c-Na3PSe4
functional: r²SCAN
minimum optical phonon frequency ω_min at the Γ point (imaginary modes negative): 69.75 cm⁻¹

cubic CaH2 [Fm-3m]
functional: GGA-PBEsol
minimum optical phonon frequency ω_min at the Γ point (imaginary modes negative): 695.4 cm⁻¹

tetragonal HfSi2C3 [I-4m2]
functional: PET-OMat-S (machine-learned potential)
minimum optical phonon frequency ω_min at the Γ point (imaginary modes negative): 154.1 cm⁻¹

tetragonal LaRu2Ge2 [I4/mmm], biaxially strained by +2% in the (110) plane
functional: MACE-MPA-0 (machine-learned potential)
minimum optical phonon frequency ω_min at the Γ point (imaginary modes negative): 68.31 cm⁻¹